monoclinic Pb3SSe2 (No. 12), Immm configuration | DFT-HSE06 | energy relative to the C2/c ordering: 0.148 meV per atom
Pd4AgAu2 (C2/m) | SCAN+rVV10 (remark: doubtful: it includes the strain energy of another functional's geometry) | energy relative to the C2/c ordering: -0.091 meV per atom
monoclinic TaAl2C2 (No. 12), C2/m configuration | HSE12s (remark: doubtful: it includes the strain energy of another functional's geometry) | energy relative to the C2/c ordering: 4.351 meV per atom
monoclinic SbTeSe4 (No. 10) | PET-OMAD-S (machine-learned potential) (remark: doubtful: it includes the strain energy of another functional's geometry) | energy relative to the C2/c ordering: -0.350 meV per atom